formula  case  functional  remark  intensity-weighted ⟨ν̃_harm⟩ [1/cm]
α-cristobalite SiO2(101) with 4.9 single silanols per nm²  band of the Si-O stretch of OH bonded to Si (mixed with the motion of the slab's own bonds; 2 modes per cell) at the reacting site before the step O-HfBr3* + H → O-HfBr2* + HBr (earlier: HfBr4 binds at O-H and loses Br as HBr), 1.6 nm² cell  DFT (PBEsol)  such values missed their lab check in r2SCAN+rVV10  933